DFT results

DFT-PBE gives K1 Li1 O6 Ta2 (R3) (-1.2% equibiaxial strain in (0001)) a strain energy of 2.112 meV/atom and an average in-plane stress (σ_xx + σ_yy)/2 (tensile > 0) of -1.866 GPa.

DFT-r2SCAN gives wurtzite InP (P6_3mc) (+1% axial strain in the [0001] direction) a strain energy of 0.953 meV/atom and a stress along the uniaxial loading direction (positive for tension) of 1.191 GPa.

PET-OMat-S (machine-learned potential) predicts that Fe2 Ni5 Pt1 (Pmmm) (-2% equibiaxial strain in (001)) has a strain energy of 7.456 meV/atom and an average in-plane stress (σ_xx + σ_yy)/2 (tensile > 0) of -5.178 GPa.

LAK gives ordered AlAs0.75Sb0.25 (Pmm2) (-2.4% equibiaxial strain in (100)) a strain energy of 13.95 meV/atom and an average in-plane stress (σ_xx + σ_yy)/2 (tensile > 0) of -3.768 GPa.

DFT-PBEsol gives Al1 Ga1 O3 (Cm) (-2.25% biaxial strain parallel to (100), zero out-of-plane strain) a strain energy of 14.97 meV/atom and an average in-plane stress (σ_xx + σ_yy)/2 (tensile > 0) of -10.70 GPa.

DFT (LDA) predicts that ordered Ge2.5Si0.5N4 (R-3m) (+3% equibiaxial strain in (0001)) (remark: doubtful: it includes the strain energy of another functional's geometry) has a strain energy of 53.55 meV/atom.

DFT-PBEsol gives Ba2 N2 Zn1 (I4/mmm) (-2% equibiaxial strain in (100)) a strain energy of 7.070 meV/atom and an average in-plane stress (σ_xx + σ_yy)/2 (tensile > 0) of -2.537 GPa.

PET-OMAD-S (machine-learned potential) predicts that ordered Ta0.25Nb0.75N (P-6m2) (+0.75% axial strain in the [0001] direction) has a strain energy of 1.099 meV/atom and a stress along the uniaxial loading direction (positive for tension) of 4.508 GPa.

Tersoff (force field) gives GeSi2 (Cm) (+2% uniaxial strain along [100], other dimensions held) a strain energy of 4.267 meV/atom and a stress along the uniaxial loading direction (positive for tension) of 3.239 GPa.

PET-OMat-S+D3(BJ) (machine-learned potential) gives In2 S4 Zn1 (P6_3mc) (-3% axial strain in the [1-100] direction) a strain energy of 4.728 meV/atom and a stress along the uniaxial loading direction (positive for tension) of -2.197 GPa.

PET-MAD-S 1.6 (machine-learned potential) predicts that Al4ZrC4 (P-3m1) (+1% uniaxial strain along [1-100]) has a strain energy of 1.097 meV/atom and a stress along the uniaxial loading direction (positive for tension) of 2.987 GPa.

bond-order (force field) gives wurtzite GaAs (+0.75% axial strain in the [0001] direction) a strain energy of 0.465 meV/atom and a stress along the uniaxial loading direction (positive for tension) of 0.882 GPa.

DFT-r2SCAN predicts that Hf1 O8 Ti1 Zr2 (P-1) (-3% equibiaxial strain in (001)) has a strain energy of 26.59 meV/atom and an average in-plane stress (σ_xx + σ_yy)/2 (tensile > 0) of -11.80 GPa.

DFT-r2SCAN predicts that Si4 Ti1 W1 (Amm2) (-2.4% equibiaxial strain in (001)) (remark: doubtful) has a strain energy of 11.94 meV/atom.

rigid-ion Morse (force field) gives O4 Sc2 Zn1 (Fd-3m) (+2% biaxial strain parallel to (001), zero out-of-plane strain) a strain energy of 10.40 meV/atom and an average in-plane stress (σ_xx + σ_yy)/2 (tensile > 0) of 6.683 GPa.

DFT-PBE gives Ba2 O9 Sr1 Ti3 (Cmmm) (-2.25% [001] uniaxial strain, lateral dimensions fixed) a strain energy of 6.690 meV/atom and a stress along the uniaxial loading direction (positive for tension) of -7.363 GPa.